When a (010) slab of Pd1 Si2 Ti1 (space group P2₁/m) (7.1 Å thick film) is calculated with PBE, the N(E) within ~0.2 eV of E_F is 0.644 states/eV per atom. We ran PBEsol on a film, in (0001) orientation, of In3 Ni2 (thickness of about 11 Å, with substitution of the outermost In by Al) (remark: doubtful) and found that its N(E) within ~0.2 eV of E_F is 0.377 states/eV per atom. We ran PBEsol on a (11-20) slab of Ag2 Ba1 Ga1 (space group R-3m) (6.9 Å thick film) and found that its N(E) within ~0.2 eV of E_F is 0.621 states/eV per atom. We ran PBE on Bi1 Cu2 Sn1 (space group P-6m2) and found that its N(E) within ~0.2 eV of E_F is 0.405 states/eV per atom. We ran PBEsol on a (110) slab of B2 AgY (7.6 Å thick film) and found that its N(E) within ~0.2 eV of E_F is 0.974 states/eV per atom. When a two-dimensional structure of Hf1 S2 Se2 Sn1 (space group P2/m) (2 monolayers) is calculated with LDA (remark: doubtful), the N(E) within ~0.2 eV of E_F is 0.184 states/eV per atom. We ran PBE on the (110) surface of rock-salt TiN (space group Fm-3m) (4.5 Å film) and found that its N(E) within ~0.2 eV of E_F is 0.568 states/eV per atom. When NaCl-type InTe is calculated with PBE, the N(E) within ~0.2 eV of E_F is 0.500 states/eV per atom and the ⟨v_F⟩ is 9.303 10⁵ m/s. We ran PBE on a (010) slab of beta-ZrSi (space group Cmcm) (14.8 Å thick film) and found that its N(E) within ~0.2 eV of E_F is 0.704 states/eV per atom. When a (010) slab of In2 Mg1 Sb1 (space group Cm) (6.2 Å thick film) is calculated with PBE+D3(BJ), the N(E) within ~0.2 eV of E_F is 0.343 states/eV per atom. We ran LDA on S2 Ta1 (space group R-3m) and found that its N(E) within ~0.2 eV of E_F is 0.486 states/eV per atom and its ⟨v_F⟩ is 5.332 10⁵ m/s. When Mo2CoNi (space group Pmmm) is calculated with PBE, the N(E) within ~0.2 eV of E_F is 0.849 states/eV per atom and the ⟨v_F⟩ is 3.437 10⁵ m/s. When the (100) surface of MgPb (space group Pmma) (8.0 Å film) is calculated with LDA (remark: doubtful: the k-mesh, or the interpolation on it, may be too coarse), the N(E) within ~0.2 eV of E_F is 0.625 states/eV per atom. When a (11-20) slab of ordered In₀.₅Ga₀.₅P (space group R-3m) (5.6 Å thick film) is calculated with PBEsol, the N(E) within ~0.2 eV of E_F is 0.688 states/eV per atom. We ran PBEsol on a (001) slab of Al5 Ni1 (space group P2/m) (19.7 Å thick film) (remark: doubtful: the cells may differ in a second way, such as a distortion that only some of them made, so their differences needn't come from the stated change) and found that its N(E) within ~0.2 eV of E_F is 0.391 states/eV per atom. We ran PBE on a (010) slab of orthorhombic CoTe₂ (6.3 Å thick film) (remark: doubtful) and found that its N(E) within ~0.2 eV of E_F is 0.496 states/eV per atom, its spin polarisation of the electronic states near the Fermi level is -37.27 % and its largest on-site spin moment is 0.809 μ_B. We ran PBE on a (010) slab of Al2 Ce1 La1 Si2 (space group Imm2) (4.3 Å thick film) (remark: doubtful) and found that its N(E) within ~0.2 eV of E_F is 1.810 states/eV per atom. When a (001) slab of B33 HfNi (space group Cmcm) (6.0 Å thick film) is calculated with PBEsol, the N(E) within ~0.2 eV of E_F is 1.029 states/eV per atom. When a film, in (001) orientation, of Cu1 Ni3 Pt2 (film thickness ca. 12 Å, Miller indices {101} in the underlying tetragonal lattice, Co substitution at the outermost Ni positions) is calculated with PBEsol, the N(E) within ~0.2 eV of E_F is 1.281 states/eV per atom, the spin polarisation of the electronic states near the Fermi level is -49.27 % and the largest on-site spin moment is 1.788 μ_B. When a (010) slab of Mo2 Nb1 Ti1 (space group Imm2) (8.8 Å thick film) is calculated with LDA, the N(E) within ~0.2 eV of E_F is 1.100 states/eV per atom. We ran PBE on a (100) slab of Ag2 Sn2 Sr1 (space group I4/mmm) (6.9 Å thick film) (remark: doubtful) and found that its N(E) within ~0.2 eV of E_F is 0.510 states/eV per atom. When Al2 Co1 Pt1 Ru2 (space group P4mm) is calculated with PBE, the N(E) within ~0.2 eV of E_F is 0.755 states/eV per atom, the spin polarisation of the electronic states near the Fermi level is 18.97 % and the largest on-site spin moment is 1.371 μ_B. We ran PBE+D3(BJ) on a two-dimensional structure of S4 Sn1 Ti1 (space group C2/m) (2 monolayers) (remark: doubtful) and found that its N(E) within ~0.2 eV of E_F is 0.129 states/eV per atom. We ran PBEsol on the (111) surface of Pt3Au (space group Pm-3m) (11.6 Å film) (remark: doubtful) and found that its N(E) within ~0.2 eV of E_F is 1.099 states/eV per atom. We ran PBEsol on a film, in (111) orientation, of Au1 Ga2 (thickness of about 14 Å, with substitution of the outermost Ga by Sb) and found that its N(E) within ~0.2 eV of E_F is 0.348 states/eV per atom. We ran r2SCAN+rVV10 on a two-dimensional structure of S1 Ta1 Te1 (space group R3m) (1-layer-thick film) and found that its N(E) within ~0.2 eV of E_F is 0.948 states/eV per atom. We ran PBEsol on a film, in (111) orientation, of ordered Mg₀.₇₅Cd₀.₂₅ (with a thickness of about 8 Å) (remark: doubtful) and found that its N(E) within ~0.2 eV of E_F is 0.537 states/eV per atom. When NiAs-type CrSb is calculated with r2SCAN+rVV10, the N(E) within ~0.2 eV of E_F is 0.403 states/eV per atom, the ⟨v_F⟩ is 5.461 10⁵ m/s, the spin polarisation of the electronic states near the Fermi level is 51.40 % and the largest on-site spin moment is 3.210 μ_B. Experiment gives CrSb (P63/mmc) an ordered moment of 2.7 μB (hexagonal, for Cr, neutron diffraction). When a (0001) slab of Ag1 Li3 (space group P6₃/mmc) (7.0 Å thick film) is calculated with WC, the N(E) within ~0.2 eV of E_F is 0.509 states/eV per atom. When the (101) surface of TiNiSi4 (space group P4/mmm) (12.6 Å film) is calculated with r2SCAN, the N(E) within ~0.2 eV of E_F is 0.444 states/eV per atom. When a two-dimensional structure of Hf1 S4 V1 (space group P2/m) (2 monolayers) is calculated with PBE+D3(BJ), the N(E) within ~0.2 eV of E_F is 0.458 states/eV per atom, the spin polarisation of the electronic states near the Fermi level is 91.49 % and the largest on-site spin moment is 1.022 μ_B. We ran PBE on a (11-20) slab of Co2 Ni1 Si6 (space group P-3m1) (3.8 Å thick film) and found that its N(E) within ~0.2 eV of E_F is 0.518 states/eV per atom.